Calculated properties

Ni2SbAs (Pmmn, #59) / DFT (r2SCAN) / mass per unit volume 8.36 g/cm^3 / energy above the lowest-energy combination of other phases 16 meV atom⁻¹ / atomisation energy per atom 3.94 eV per atom / N(EF) 0.45 per eV per atom
VTcN (P4/nmm) / DFT (r2SCAN) / ΔEf -0.8 eV per atom
Tb12P3Se10 (P-1, #2) / r²SCAN, from the optical spectrum / intraband plasma frequency 3.36 eV
KBe4AlAsP3 (Imm2) / hybrid DFT (HSE06) / calculated band gap 1.0 eV